Task: estimate the r2SCAN+SOC result for Al substituting for Sn in La2Ga2Sn [P4/mbm] (1 in 6).
Answer: density of electronic states g(E) within roughly 0.4 eV on either side of the Fermi level 0.531 states/eV per atom